First-principles data

## TlAgNpSe₃ [Cmcm]
r2SCAN+rVV10 results
electron effective mass me* along the a direction: 2.9 mₑ
electron effective mass along the b axis: 5.3 mₑ
electron mass parallel to the c-axis: 8.7 mₑ